DFT results

Compound  Space group  Case  Method  Wire-grid polarizer extinction ratio at 248 nm [dB]  Wire-grid polarizer transmittance at 248 nm [%]
Li4Ag2Te3  No. 164  -  Meep, on r2SCAN+D4 with the gap of HSE06  42.3  36
Bi6O6TeCl4  No. 139  gap: G0W0, wavelength: 248, period: 100, width: 30, height: 150  Meep, on r2SCAN with the gap of G₀W₀@r2SCAN  42.3  38
Li2Cu2ScTe4  No. 164  gap: HSE06, wavelength: 248, period: 100, width: 30, height: 150  Meep, on r2SCAN  36.4  43
Mn5Ti3Ge2O20  P2/m  gap: HSE06, wavelength: 248, period: 100, width: 30, height: 150  Meep, on r2SCAN+U with the gap of HSE06  52.5  40
MgNb2N3  No. 193  gap: HSE06, wavelength: 248, period: 100, width: 30, height: 150  Meep, on PBEsol  53.2  40
KGaTe2  Cc  gap: HSE06, wavelength: 248, period: 100, width: 30, height: 150  Meep, on r2SCAN+rVV10 with the gap of HSE06  44.9  40
Pt5P5HS5Cl2  No. 9  -  Meep, on r2SCAN with the gap of HSE06  58.1  41
ScNb2O2N3  Cmcm  -  Meep, on r2SCAN with the gap of HSE06  50.0  42